First-principles data

At the PBEsol level, TiCrAlC (11-20) in P-6m2, hexagonal (slab thickness = 7.3 Å) shows a specific surface energy of 2.7 J m-2. According to MACE-MPA-0 (machine-learned potential), UGeTe in I4/mmm, tetragonal has a ΔE_f of -0.5 eV atom⁻¹. According to SevenNet-0 (machine-learned potential), SnSi₂Ge₃ in C2/m, monoclinic (remark: without LO-TO splitting) has a top zone-centre optical mode of 388 1/cm. According to r²SCAN+SOC, ZrTi₄Ir in C2/m, monoclinic has a density of states within about 0.2 eV of the Fermi energy of 0.980 states/eV per atom. At the MACE-MPA-0 (machine-learned potential) level, CoPtCu₂ (110) in P4mm, tetragonal (slab thickness = 3.8 Å) shows a specific surface energy of 1.7 J m-2. At the r²SCAN+SOC level, SrPtCuAs₂ (100) in P4/nmm, tetragonal (slab thickness = 4.3 Å) shows a calculated band-gap energy of 0.0 eV. According to SevenNet-0 (machine-learned potential), WPd₈ in I4/mmm, tetragonal has a ΔE_f of -0.1 eV atom⁻¹. According to SOGGA, Hf_Ca in CaMg₃ in P6₃/mmc, hexagonal (1 out of 12) has a density of states within about 0.4 eV of the Fermi energy of 0.624 states/eV per atom. At the WC level, Co₂WGe₂ in Fmmm, orthorhombic shows a volume per atom of 13 Å³ per atom. At the HSE06 level, Ge substituting for Ga in CaScGa in P4/nmm (1 in 8) (remark: doubtful: the average over energy may be far from the value at the Fermi level itself, and can even change the other way) shows a density of states within about 0.4 eV of the Fermi energy of 0.311 states/eV per atom. At the HSE06 level, RhAsS in P213 shows a median optical transition energy E_med of 4.494 eV. At the HISS level, Al_Sn in La₃Pd₂NiSn₃ in P31m, trigonal (1 out of 9) shows a density of states within about 0.4 eV of the Fermi energy of 0.265 states/eV per atom. At the PBEsol+SOC level, Hf substituting for U in UNi4Zn in F-43m (1 in 4) shows an energy of substitution of -0.9 eV. According to LDA, a (10-11)-oriented film of Cr₈Ru₅ (thickness t ≈ 8 Å) has a work function Φ of 4.8 eV. According to HSE06+D3, a nanosheet of ordered In₀.₅Ga₀.₅S₀.₅Te₀.₅ in R3m, rhombohedral (layer number N = 1) has an effective mass of electrons of 0.20 m_e. According to HSE06, neutral Co_Pd (next to 4 Fe, 6 Ni and 2 Pd) in Fe₃CoPd₂Ni₆ in Pm, monoclinic (24 atoms/cell) (remark: doubtful: the cells may be in different spin or electronic states, so their differences needn't come from the stated change) has a density of states within about 0.4 eV of the Fermi energy of 0.187 states/eV per atom, a spin polarization near E_F of 0.46 % and a M_tot per cell of 36.18 μ_B. At the HSE06 level, Hg_Ga in ZrCu₂Ga in Fm-3m, cubic (1 out of 8) shows a density of states within about 0.4 eV of the Fermi energy of 0.232 states/eV per atom. According to r2SCAN, Zr_Nb (6-fold site) in Ba₂Nb₂O₇ in Cmc2₁, orthorhombic (1 out of 8) has an energy of substitution of 1.1 eV. According to LDA, ordered In₀.₂₅Al₀.₇₅P₀.₅Sb₀.₂₅As₀.₂₅ in Cm, monoclinic has a volume per atom of 24 Å³ per atom. At the MACE-MPA-0 (machine-learned potential) level, S_O (site 2 of 3) in Sr₂Cu₃O₅ in Cmmm, orthorhombic (1 out of 20) shows an energy of substitution of 2.4 eV. According to HISS, a neutral Ti-on-In antisite in Ti3In in Pm-3m (32-atom cell) has a density of states within about 0.4 eV of the Fermi energy of 0.822 states/eV per atom. At the rev-vdW-DF2 level, SrMgPtGa₂ (100) in Imm2, orthorhombic (slab thickness = 4.4 Å) (remark: doubtful) shows a density of states within about 0.2 eV of the Fermi energy of 0.604 states/eV per atom. At the rev-vdW-DF2 level, neutral Ca_Sr in SrCaAuSi₃ in Fmmm, orthorhombic (24 atoms/cell) shows a density of states within about 0.4 eV of the Fermi energy of 0.210 states/eV per atom. At the r2SCAN level, ScFeCo2C in P4/mmm shows an a of 3.807 Å and a lattice parameter c of 3.796 Å.